Calculated properties

We ran r2SCAN+SOC on MgHfZn(100) [P4/nmm] (thickness t = 9.6 Å) and found that its calculated band gap is 0.00 eV.
We ran PBEsol on CuIn4(001) [P4/nbm] (thickness t = 11.5 Å) and found that its calculated band gap is 0.00 eV.
When LiSrAs(010) [Pnma] (thickness t = 11.2 Å) is calculated with PBEsol, the calculated band gap is 1.01 eV.
We ran HSEsol on Cs2AgAuCl2Br4(100) [I4/mmm] (thickness t = 7.5 Å) and found that its calculated band gap is 2.23 eV.
When In4AlP2Sb3(100) [C2] (thickness t = 19.5 Å) is calculated with HSE12s+SOC, the calculated band gap is 1.22 eV.
When Co2PtAl3 [P4/mmm] is calculated with HISS, the calculated band gap is 0.00 eV.
We ran r²SCAN on V4SnC2Se [P-6m2] and found that its calculated band gap is 0.00 eV.
When V3SiGe5 [C2] is calculated with OFR2, the calculated band gap is 0.00 eV.